Computed values

crystal; system; method; remark; mean effective coordination number (ECoN) of Ba; mean barium bond length ⟨d⟩ [Å]; average net Bader charge per Ba atom [e]; closest Ba-to-O-vacancy distance [Å]; average change in bond vectors far from the dopants [Å]
unsupported 6-cation-layer HfO2 (101) slab cleaved from the tetragonal P42/nmc phase; bare slab with 1 Ba replacing Hf in the second cation layer and 1 oxygen vacancy per 45 Å² in-plane cell, indices in the 3.6 × 3.6 × 5.2 Å basis; r2SCAN+rVV10; "not checked against measurements; the doped film is only metastable"; 8.5; 2.611; 1.54; 1.78; 0.05